Q: What does r²SCAN give for Mg4GeSiO8 [P3m1] (-1.6% uniaxial strain along [0001])?
A: The mean transverse strain is 0.417 %.

Q: What does GGA-PBE give for cupric sulfide (CuS) [P4₂/mmc] (-0.5% uniaxial strain along [110])?
A: The mean transverse strain is 0.234 %.

Q: What does r2SCAN+D3(BJ) give for InGaSSe [R3m] (-1.5% uniaxial strain along [11-20])?
A: The mean transverse strain is 0.399 %.

Q: What does PBE+D3(BJ) give for NbMoSe₂S₂ [P3m1] (-0.5% uniaxial strain along [1-100])?
A: The mean transverse strain is 0.057 %.

Q: What does GGA-PBEsol give for ordered Cd₀.₅Zn₀.₅S [P3m1] (-1% uniaxial strain along [0001])?
A: The mean transverse strain is 0.317 %.

Q: What does GGA-PBE give for NiHI [P6₃/mmc] (-0.75% uniaxial strain along [0001])?
A: The mean transverse strain is 0.100 %.

Task: estimate the GGA-PBE result for the cadmium manganese telluride CdMn₃Te₄ [P-3m1] (+1% uniaxial strain along [11-20]) (remark: not the ground state).
Answer: mean transverse strain -0.367 %

Q: What does GGA-PBEsol give for CdZnC4N4S4 [I-4] (-1.2% uniaxial strain along [001])?
A: The mean transverse strain is 0.255 %.

Task: estimate the GGA-PBEsol result for Na₂PF [P3] (-1.5% uniaxial strain along [0001]).
Answer: mean transverse strain 0.668 %

Task: estimate the PBE+D3(BJ) result for W2S3Se [P3m1] (+2% uniaxial strain along [11-20]).
Answer: mean transverse strain -0.341 %

Task: estimate the GGA-PBEsol result for Sc2InGaO6 [R3] (-1.2% uniaxial strain along [11-20]).
Answer: mean transverse strain 0.429 %

Q: What does GGA-PBE give for the lithium hafnium tungsten oxide Li₂HfWO₆ [R3] (-4.5% uniaxial strain along [0001])?
A: The mean transverse strain is 1.442 %.